First-principles data

Q: What does r2SCAN+rVV10 give for O3-NaScO₂?
A: The modulus of elasticity in shear is 82 GPa and the elastic modulus (E) is 200 GPa.

Q: What does r2SCAN give for Ag₂Al₅ (R3̄m)?
A: The modulus of elasticity in shear is 34 GPa and the elastic modulus (E) is 91 GPa.

Task: estimate the r2SCAN result for Ta₂Mo₂C₃ (C2/m).
Answer: modulus of elasticity in shear 143 GPa and elastic modulus (E) 360 GPa

Task: estimate the r2SCAN+U result for Ca₁₆Cr₁₅WO₄₈ (P1̄).
Answer: modulus of elasticity in shear 105 GPa and elastic modulus (E) 266 GPa

Q: What does r2SCAN+rVV10 give for CdZnTe₂ (P4̄m2)?
A: The modulus of elasticity in shear is 18 GPa and the elastic modulus (E) is 48 GPa.

Task: estimate the r2SCAN+rVV10 result for In4Sb3As (P-43m).
Answer: modulus of elasticity in shear 23 GPa and elastic modulus (E) 60 GPa

Q: What does r2SCAN+rVV10 give for PrRhBr (P3̄m1)?
A: The modulus of elasticity in shear is 16 GPa and the elastic modulus (E) is 42 GPa.

Q: What does r2SCAN give for LiTi7N8 (Pmmm)?
A: The modulus of elasticity in shear is 196 GPa and the elastic modulus (E) is 474 GPa.

Task: estimate the r2SCAN result for Rb₂GeTeO₆ (R3).
Answer: modulus of elasticity in shear 40 GPa and elastic modulus (E) 100 GPa

Task: estimate the PBEsol result for ZrAuGa2 (P4/mmm).
Answer: modulus of elasticity in shear 56 GPa and elastic modulus (E) 147 GPa

Q: What does r2SCAN+rVV10 give for Zn₂GeSiP₄ (I4̄)?
A: The modulus of elasticity in shear is 57 GPa and the elastic modulus (E) is 142 GPa.

Task: estimate the r2SCAN result for Zr₅NiSn₃ (P6₃/mcm).
Answer: modulus of elasticity in shear 64 GPa and elastic modulus (E) 163 GPa

Task: estimate the r2SCAN+rVV10 result for RaY₂O₂ (I4/mmm).
Answer: modulus of elasticity in shear 18 GPa and elastic modulus (E) 47 GPa

Q: What does r2SCAN+rVV10 give for Mn₂Rh (Cmcm)?
A: The modulus of elasticity in shear is 85 GPa and the elastic modulus (E) is 211 GPa.

Q: What does r2SCAN+rVV10 give for RbTbSe₂ (R3̄m)?
A: The modulus of elasticity in shear is 26 GPa and the elastic modulus (E) is 65 GPa.

Q: What does r2SCAN give for MnPt₄Cu₃ (R3̄m)?
A: The modulus of elasticity in shear is 78 GPa and the elastic modulus (E) is 207 GPa.

Task: estimate the r2SCAN result for Ti₂Si (P6₃/mmc).
Answer: modulus of elasticity in shear 94 GPa and elastic modulus (E) 233 GPa

Q: What does r2SCAN+rVV10 give for CuIn₇Ga₈Sb₁₆ (I4̄2m)?
A: The modulus of elasticity in shear is 23 GPa and the elastic modulus (E) is 59 GPa.

Task: estimate the r2SCAN+rVV10 result for LiAgIn2S4 (I-4).
Answer: modulus of elasticity in shear 16 GPa and elastic modulus (E) 42 GPa

Task: estimate the r2SCAN result for Zn₂SnGeAs₄ (I4̄).
Answer: modulus of elasticity in shear 39 GPa and elastic modulus (E) 98 GPa

Q: What does r2SCAN+U give for Gd2Mo4O15 (P-1)?
A: The modulus of elasticity in shear is 33 GPa and the elastic modulus (E) is 84 GPa.

Q: What does r2SCAN give for Sr₈MgMn₃Ge₈O₄S₂₄ (I4̄)?
A: The modulus of elasticity in shear is 20 GPa and the elastic modulus (E) is 53 GPa.

Task: estimate the r2SCAN result for Ni2SiO4 (Pnma).
Answer: modulus of elasticity in shear 80 GPa and elastic modulus (E) 206 GPa
In experiments on it, the shear modulus is 80.7 GPa (olivine, single crystal, 298 K, Hill average of single-crystal constants, Brillouin scattering).

Q: What does r2SCAN give for WNi₈ (I4/mmm)?
A: The modulus of elasticity in shear is 101 GPa and the elastic modulus (E) is 265 GPa.